Computed values

According to HSE06, a neutral niobium vacancy (next to 6 Mo and 2 Nb) in orthorhombic Mo2 Nb3 W1 (Cmmm, No. 65) (24-atom supercell) has a density of states N(E) averaged over approximately EF ± 0.4 eV of 0.675 states/eV per atom.
According to AM05, a neutral palladium vacancy in monoclinic As6 Co1 Pd1 (C2/m, No. 12) (32-atom supercell) has a density of states N(E) averaged over approximately EF ± 0.4 eV of 0.347 states/eV per atom.